First-principles data

CaLa2InO in P4/mmm, neutral Ca-on-La antisite, 30-atom cell, from the pure elements by HSE06 hybrid DFT (remark: doubtful: it includes the strain energy of another functional's geometry) -> E_form 0.08 eV
In3Au8La3 in C2/m, no. 12, neutral In on the La site (18-fold site), 28-atom cell, μ_i = μ_i(pure element) by mBEEF (remark: doubtful: it includes the strain energy of another functional's geometry) -> E_form 2.88 eV
germanium carbide in P2/m, no. 10, neutral Ge-site vacancy (site 1 of 2), Ge-rich case, periodic cell with 32 atoms by r²SCAN+D3(BJ) -> E_form 2.77 eV
uranyl metaborate, neutral O-site vacancy (next to 1 U) in a sheet, 27-atom cell, μ_i = μ_i(pure element) by MACE-MPA-0 (machine-learned potential) -> E_form 3.33 eV